Simulation summary

We ran LC-ωPBE-D3(BJ)/SMD//B3LYP-D4 on Sn–O bond cleavage in Sn(CH₃)(OH)₂-OSn(OH)₂CH₃ (tin-oxo photoresist cluster model) by HBr in aqueous solution (microsolvated by 3 additional H2O, c(preassociated etchant) = 1 mol/L, entering ligand first adds to the metal center) (remark: this method missed its lab check; includes the metal's uptake of water; the metal may hold too few waters; forms with a further bridge, which can be much lower, were left out) and found that its ΔG‡(TS1) vs. separated reactants (Sn–Br formation, 25 °C) is -31.4 kJ mol⁻¹, its G_rel(TS2) at 25 °C (Sn–O bond rupture, isolated reactants = 0) is -37.3 kJ mol⁻¹ and its Gibbs free energy of the product complex relative to the separated reactants at 25 °C is -46.7 kJ mol⁻¹.
When the oxidation of the Ga–As bond in Ga(OH)₂(H₂O)-AsH₂ (a cluster model of GaAs) by aqueous H₂O₂ in the presence of H₃O⁺ (nonconcerted oxidation, 3 additional explicit H₂O, 1 M preformed etchant complex) is calculated with PBE0-D3(BJ)/SMD//B3LYP-D4 (remark: this method missed its lab check; includes the metal's uptake of water; the metal may hold too few waters), the Gibbs free energy difference ΔG at 25 °C of transition state 1 (Ga-O formation accompanied by H transfer) with respect to the sum of the isolated reactants is 6.2 kJ mol⁻¹, the Gibbs free energy change from the separated reactants to the bond-intact intermediate bearing a new non-water ligand on the metal center at 25 °C is -41.1 kJ mol⁻¹ and the Gibbs energy of the second transition state relative to the separated reactants (Ga-O forms, As-O forms, Ga-As breaks, O-O breaks and 2 H transfers, 25 °C) is 54.0 kJ/mol.
When the aqueous oxidation of the Si-H bond of Si(SiH3)(PH2)(OH)-H (a cluster model of silicon with phosphorus) by peracetic acid (3 further explicit waters, etchant at 1 mol/L, multistep oxidation) is calculated with PBE0-D3(BJ)/SMD//B3LYP-D4 (remark: this method missed its lab check; in ωB97M-V/SMD it lies below a neighboring minimum, so is no barrier from that side), the Gibbs free energy difference ΔG at 25 °C of transition state 1 (Si-O formation accompanied by H transfer) with respect to the sum of the isolated reactants is 62.0 kJ mol⁻¹.
We ran ωB97M-V/C-PCM//B3LYP-D4 on the breaking of the boron–oxygen bond of BF₂–OSi(OH)₃, a molecular model of borosilicate glass, by the F⁻ anion in water (explicit solvation by 3 further H2O, 1 mol dm⁻³ etchant, by an associative mechanism) (remark: this method missed its lab check; no saddle was found, so a constrained structure stands in for it) and found that its Gibbs free energy difference ΔG at 25 °C of transition state 1 (B-O formation accompanied by H transfer) with respect to the sum of the isolated reactants is -0.4 kJ mol⁻¹.
We ran LC-ωPBE-D3(BJ)/SMD//B3LYP-D4 on the reaction of H₂O₂ with Ge(OH)–OGeOH (model compound for GeO) in water that cleaves the Ge–O linkage but not the reagent's O–O bond (explicit solvation by 3 further H2O, 1 mol dm⁻³ etchant, by an associative mechanism) (remark: this method missed its lab check; no saddle was found, so a constrained structure stands in for it) and found that its ΔG‡(TS1) vs. separated reactants (Ge–O formation, 25 °C) is 30.5 kJ mol⁻¹ and its Gibbs energy of the third transition state relative to the separated reactants (Ge-O forms and Ge-O breaks, 25 °C) is 31.2 kJ/mol.
We ran r2SCAN-D4/SMD//B3LYP-D4 on the oxidation of the Si–Si bond in the silicon cluster model SiH(SiH₃)₂-SiH₃ by HO₂⁻ in aqueous solution (microsolvated with 1 extra H2O, 1 mol·L⁻¹ etchant, oxidation in several steps) (remark: this method missed its lab check; in ωB97M-V/SMD it lies below a neighboring minimum, so is no barrier from that side; with so few waters the separated reactants lie too high, so the etchant seems too reactive) and found that its ΔG‡(TS1) vs. separated reactants (Si–O formation, 25 °C) is 25.8 kJ mol⁻¹.
When the aqueous hydrolysis of the Si-O bond of the silicon cluster model SiH(SiH₃)₂-OH (+3 explicit H2O, pure H2O, associative) is calculated with PBE0-D3(BJ)/SMD//B3LYP-D4 (remark: this method missed its lab check; in ωB97M-V/SMD it lies below a neighboring minimum, so is no barrier from that side), the Gibbs free energy of the first transition state (Si-O bond formation and 2 H transfers) relative to the separated reactants at 25 °C is 81.0 kJ mol⁻¹ and the Gibbs energy ΔG of transition state 2 (transfer of hydrogen) relative to the infinitely separated reactants at 25 °C is 84.7 kJ mol⁻¹.
When the reaction SiF₃-SiH₂SiH₃ + HF₂⁻ (Si-Si cleavage, aqueous, Si cluster model) (explicit solvation by 3 further H2O, 1 mol dm⁻³ etchant, by an associative mechanism) is calculated with ωB97M-V/SMD//B3LYP-D4 (remark: this method missed its lab check; no saddle was found, so a constrained structure stands in for it), the ΔG‡(TS1) vs. separated reactants (Si–F formation, 25 °C) is 25.6 kJ mol⁻¹.
We ran ωB97M-V/C-PCM//B3LYP-D4 on the aqueous cleavage of the Si-Si bond of Si(SiH3)F2-SiH3 (a cluster model of silicon) by OH⁻ (no further explicit waters, etchant at 1 mol/L, associative path) (remark: this method missed its lab check; no saddle was found, so a constrained structure stands in for it; with so few waters the separated reactants lie too high, so the etchant seems too reactive) and found that its ΔG‡(TS1) vs. separated reactants (Si–O formation, 25 °C) is 19.8 kJ mol⁻¹.
When the bond-cleaving attack of HF, accompanied by AcOH, on the Si–N bond of the Si3N4 cluster model Si(NH₂)₂(OH)-NHSiH₃ in water (explicit solvation by 3 extra waters, 1 molar etchant in preassociated form, associative channel) is calculated with ωB97M-V/C-PCM//B3LYP-D4 (remark: this method missed its lab check), the ΔG‡(TS1) vs. separated reactants (Si–F formation, 25 °C) is 7.5 kJ mol⁻¹, the free energy of intermediate 1 (adduct) at 25 °C with respect to the separated reactants is -46.0 kJ mol⁻¹, the Gibbs free energy of the second intermediate (adduct) relative to the separated reactants at 25 °C is -49.2 kJ mol⁻¹ and the Gibbs free energy of TS3 (Si-O bond formation) relative to the separated reactants at 25 °C is -31.7 kJ mol⁻¹.
When aqueous-phase Si–Br cleavage through HF attack on a Si(SiH₃)₃–Br cluster representing silicon after halogen etching (explicit solvation by 3 further H2O, 1 mol dm⁻³ etchant, by an associative mechanism) is calculated with LC-ωPBE-D3(BJ)/SMD//B3LYP-D4 (remark: this method missed its lab check), the Gibbs free energy of the first transition state (Si-F bond formation and 2 H transfers) relative to the separated reactants at 25 °C is 32.1 kJ mol⁻¹.
When the cleavage of the Si–O bond by aqueous HF₂⁻ in the SiF₃-OSiH₃ cluster model of SiO₂ (explicit solvation by 3 further H2O, 1 mol dm⁻³ etchant, by an associative mechanism) is calculated with LC-ωPBE-D3(BJ)/SMD//B3LYP-D4 (remark: this method missed its lab check), the Gibbs free energy difference ΔG at 25 °C of transition state 1 (Si-F formation accompanied by H transfer) with respect to the sum of the isolated reactants is 24.8 kJ mol⁻¹.
When the wet-etch step in which aqueous F⁻ together with NH₄⁺ breaks the Ge-Si bond of GeH₃-SiH₃ (cluster model for SiGe) (extra explicit H2O: 3, etchant: 1 mol/L, preassociated, pathway: direct, no adduct) is calculated with PBE0-D3(BJ)/SMD//B3LYP-D4 (remark: this method missed its lab check; no saddle was found, so a constrained structure stands in for it), the Gibbs free energy of the first transition state (Ge-F bond formation and Ge-Si bond cleavage) relative to the separated reactants at 25 °C is 164.2 kJ mol⁻¹ and the G_rel(TS2) at 25 °C (Ge–O bond making, isolated reactants = 0) is 167.7 kJ mol⁻¹.
When the reaction Si(SiH₃)F₂-SiH₃ + HF₂⁻ (Si-Si cleavage, aqueous, Si cluster model) (1 M etchant, no further explicit water, associative path) is calculated with ωB97M-V/SMD//B3LYP-D4 (remark: this method missed its lab check; no saddle was found, so a constrained structure stands in for it; in ωB97M-V/SMD it lies below a neighboring minimum, so is no barrier from that side; with so few waters the separated reactants lie too high, so the etchant seems too reactive), the ΔG‡(TS1) vs. separated reactants (Si–F formation, 25 °C) is 18.5 kJ mol⁻¹.
We ran ωB97M-V/C-PCM//B3LYP-D4 on Ge-Ge bond cleavage in GeH₂(GeH₃)-GeH₃ (a cluster model of germanium) by HF₂⁻ in aqueous solution (adduct-free direct pathway, 1 M etchant, 6 added explicit waters) (remark: this method missed its lab check; no saddle was found, so a constrained structure stands in for it) and found that its Gibbs free energy of TS1 relative to the separated reactants (Ge-F formation, Ge-Ge cleavage, 2 H transfers) at 25 °C is 165.2 kJ mol⁻¹.
When the aqueous oxidation of the Si-H bond of Si(SiH3)3-H (a cluster model of silicon) by HO2⁻ (no further explicit waters, etchant at 1 mol/L, multistep oxidation) is calculated with LC-ωPBE-D3(BJ)/SMD//B3LYP-D4 (remark: this method missed its lab check; no saddle was found, so a constrained structure stands in for it; in ωB97M-V/SMD it lies below a neighboring minimum, so is no barrier from that side; with so few waters the separated reactants lie too high, so the etchant seems too reactive), the ΔG‡(TS1) vs. separated reactants (Si–O formation, 25 °C) is 30.8 kJ mol⁻¹.
We ran r2SCAN-D4/SMD//B3LYP-D4 on the aqueous hydrolysis of the germanium model compound Ge(GeH₃)(OH)₂-GeH₃ at the Ge-Ge bond (+4 explicit H2O, pure H2O, associative) (remark: this method missed its lab check; in ωB97M-V/SMD it lies below a neighboring minimum, so is no barrier from that side) and found that its Gibbs free energy of the first transition state (Ge-O bond formation and 2 H transfers) relative to the separated reactants at 25 °C is 70.4 kJ mol⁻¹, its free energy of the Ge–Ge cleavage transition state TS2 at 25 °C relative to the reactants at infinite separation is 117.6 kJ mol⁻¹ and its Gibbs free energy of TS3 (H transfer) relative to the separated reactants at 25 °C is 110.5 kJ mol⁻¹.
When the Si-Si bond of the silicon cluster model SiF₃-SiF₃ undergoing oxidation by H₂O₂ in aqueous solution (with 3 extra water molecules treated explicitly, 1 mol L⁻¹ etchant, oxidation via a multistep mechanism) is calculated with PBE0-D3(BJ)/SMD//B3LYP-D4 (remark: this method missed its lab check; in ωB97M-V/SMD it lies below a neighboring minimum, so is no barrier from that side), the ΔG‡(TS1) vs. separated reactants (Si–O formation, 25 °C) is 13.0 kJ mol⁻¹, the Gibbs energy of the second transition state relative to the separated reactants (25 °C) is 12.5 kJ/mol and the Gibbs energy of TS4 with respect to the separated reactants at 25 °C, step with Si-O bond formation and H transfer is -5.4 kJ mol⁻¹.
We ran ωB97M-V/SMD//B3LYP-D4 on the reaction SiH(SiH₃)F-SiH₃ + OH⁻ (Si-Si cleavage, aqueous, Si cluster model) (explicit solvation by 3 further H2O, 1 mol dm⁻³ etchant, by an associative mechanism) (remark: this method missed its lab check) and found that its Gibbs free energy of the first transition state (Si-O bond formation and 2 H transfers) relative to the separated reactants at 25 °C is 30.0 kJ mol⁻¹.
We ran LC-ωPBE-D3(BJ)/SMD//B3LYP-D4 on Si nitride Si-N scission by H₃PO₄ (SiF₃-NHSi(OH)₃ cluster, aqueous phase) (explicit solvation by 3 further H2O, 1 mol dm⁻³ etchant, by an associative mechanism) (remark: this method missed its lab check; the vibrations don't confirm a saddle) and found that its ΔG‡(TS1) vs. separated reactants (Si–O formation, 25 °C) is 25.5 kJ mol⁻¹.
When the cleavage of the Si–O bond by H₃PO₄ in water for the Si(OH)₃-OSiH₃ cluster model of SiO₂ (explicit solvation by 4 further H2O, 1 mol dm⁻³ etchant, by an associative mechanism) is calculated with ωB97M-V/C-PCM//B3LYP-D4 (remark: this method missed its lab check; in ωB97M-V/SMD it lies below a neighboring minimum, so is no barrier from that side), the Gibbs free energy difference ΔG at 25 °C of transition state 1 (Si-O formation accompanied by H transfer) with respect to the sum of the isolated reactants is 47.4 kJ mol⁻¹.
We ran PBE0-D3(BJ)/SMD//B3LYP-D4 on the aqueous oxidation of the Si-P bond of Si(OH)3-PH2 (a cluster model of phosphorus-doped silicon) by H2O2 (with 3 extra water molecules treated explicitly, 1 mol L⁻¹ etchant, oxidation via a multistep mechanism) (remark: this method missed its lab check; in ωB97M-V/SMD it lies below a neighboring minimum, so is no barrier from that side) and found that its Gibbs free energy difference ΔG at 25 °C of transition state 1 (Si-O formation accompanied by H transfer) with respect to the sum of the isolated reactants is 69.3 kJ mol⁻¹.
We ran PBE0-D3(BJ)/SMD//B3LYP-D4 on the aqueous cleavage of the Si-Si bond of SiHF-Si on an edge of a ten-atom silicon cage capped with H, as on a (100) face (a cluster model of silicon), by F⁻ with NH₄⁺ (explicit solvation by 3 extra waters, 1 molar etchant in preassociated form, associative channel) (remark: this method missed its lab check; no saddle was found, so a constrained structure stands in for it) and found that its ΔG‡(TS1) vs. separated reactants (Si–F formation, 25 °C) is 32.3 kJ mol⁻¹.
We ran ωB97M-V/SMD//B3LYP-D4 on oxidation of the Si-Si bond of Si(SiH₃)₂F-SiH₃ (Si cluster model) by peracetic acid(aq) with HF(aq) (nonconcerted oxidation, 3 additional explicit H₂O, 1 M preformed etchant complex) (remark: this method missed its lab check; in ωB97M-V/SMD it lies below a neighboring minimum, so is no barrier from that side) and found that its Gibbs free energy difference ΔG at 25 °C of transition state 1 (Si-O formation accompanied by H transfer) with respect to the sum of the isolated reactants is 37.3 kJ mol⁻¹.
When Si–C bond breaking by HF₂⁻ ions in aqueous solution for SiF₃–CH₂OH, a cluster model of an unexposed or plasma-treated low-k dielectric film (explicit solvation by 3 further H2O, 1 mol dm⁻³ etchant, by an associative mechanism) is calculated with DLPNO-CCSD(T)/CBS//B3LYP-D4 plus ωB97M-V/SMD solvation (remark: this method missed its lab check; no saddle was found, so a constrained structure stands in for it; in ωB97M-V/SMD it lies below a neighboring minimum, so is no barrier from that side), the ΔG‡(TS1) vs. separated reactants (Si–F formation, 25 °C) is 24.3 kJ mol⁻¹.
When Ge–Ge bond breaking in GeH₂(OH)–GeH₃ by F⁻ accompanied by NH₄⁺ in aqueous medium, a molecular model of germanium (explicit solvation by 3 extra waters, 1 molar etchant in preassociated form, associative channel) is calculated with r2SCAN-D4/SMD//B3LYP-D4 (remark: this method missed its lab check; no saddle was found, so a constrained structure stands in for it), the ΔG‡(TS1) vs. separated reactants (Ge–F formation, 25 °C) is 46.7 kJ mol⁻¹.
We ran ωB97M-V/C-PCM//B3LYP-D4 on the aqueous oxidation of the Si-Ge bond of SiF3-Ge(SiH3)3 (a cluster model of SiGe) by HO2⁻ (3 further explicit waters, etchant at 1 mol/L, multistep oxidation) (remark: this method missed its lab check; no saddle was found, so a constrained structure stands in for it) and found that its ΔG‡(TS1) vs. separated reactants (Si–O formation, 25 °C) is 20.5 kJ mol⁻¹.
We ran ωB97M-V/SMD//B3LYP-D4 on the aqueous oxidation of the Si-Si bond of SiH(OH)-Si on an edge of a ten-atom cage cut from silicon and capped with H, as on a (100) face (a cluster model of silicon) by H2O2 with HCl (3 further explicit waters, etchant at 1 mol/L, its parts already together, multistep oxidation) (remark: this method missed its lab check; in ωB97M-V/SMD it lies below a neighboring minimum, so is no barrier from that side) and found that its Gibbs free energy difference ΔG at 25 °C of transition state 1 (Si-O formation accompanied by H transfer) with respect to the sum of the isolated reactants is 42.9 kJ mol⁻¹.
We ran PBE0-D3(BJ)/SMD//B3LYP-D4 on the aqueous oxidation of the Si-H bond of Si(SiH3)2(OH)-H (a cluster model of silicon) by H2O2 with HF (3 further explicit waters, etchant at 1 mol/L, its parts already together, multistep oxidation) (remark: this method missed its lab check; in ωB97M-V/SMD it lies below a neighboring minimum, so is no barrier from that side) and found that its Gibbs free energy difference ΔG at 25 °C of transition state 1 (Si-O formation accompanied by H transfer) with respect to the sum of the isolated reactants is 68.3 kJ mol⁻¹.
When the reaction of Ti(OH)₃-NH₂ (a model cluster for the oxidized titanium nitride surface) with H₂O₂ in water that breaks the Ti–N bond without O–O cleavage (3 extra explicit H2O, [etchant] = 1 M, incoming ligand coordinates to the metal first) is calculated with ωB97M-V/C-PCM//B3LYP-D4 (remark: this method missed its lab check; no saddle was found, so a constrained structure stands in for it; includes the metal's uptake of water; the metal may hold too few waters), the ΔG‡(TS1) vs. separated reactants (Ti–O formation, 25 °C) is -5.4 kJ mol⁻¹.
We ran ωB97M-V/SMD//B3LYP-D4 on the hydrolytic cleavage of the Ge–O bond in aqueous GeH₃-OH (+3 explicit H2O, pure H2O, associative) (remark: this method missed its lab check; in ωB97M-V/SMD it lies below a neighboring minimum, so is no barrier from that side) and found that its Gibbs free energy of the first transition state (Ge-O bond formation and 2 H transfers) relative to the separated reactants at 25 °C is 95.8 kJ mol⁻¹.
When the aqueous cleavage of the Si-H bond of SiH(SiH3)(OH)-H (a cluster model of silicon) by F⁻ (3 further explicit waters, etchant at 1 mol/L, associative path) is calculated with ωB97M-V/C-PCM//B3LYP-D4 (remark: this method missed its lab check; no saddle was found, so a constrained structure stands in for it), the ΔG‡(TS1) vs. separated reactants (Si–F formation, 25 °C) is 46.4 kJ mol⁻¹.